Calculated properties

Calculations on O replacing N paired with H at an interstitial site (O(N)–H(i)) in gallium nitride (GaN) (total spin moment of 1 μB in the +1 charge state and 0 μB in the 0 charge state, with a metastable structure in the 0 charge state) with DFT-r2SCAN (remark: one charge is never the lowest (negative U); the pair isn't bound at some charges; one charge would lose its carrier to a band; such barriers missed their lab check, and real ones can be far lower) yield a classical barrier for electron capture at charge state +1 (configuration-coordinate diagram) of 0.20 eV and a classical thermal barrier for hole capture from the 1D configuration-coordinate model, starting charge state 0 of 0.78 eV.